Simulation summary

AgAu4 (I4/mmm) by TM → heat of formation -0.02 eV per atom
CdSiP2 chalcopyrite, +1.5% uniaxial strain along [100] by DFT (PBEsol) → lowest zone-center optical phonon frequency (negative if imaginary) 64.19 cm-1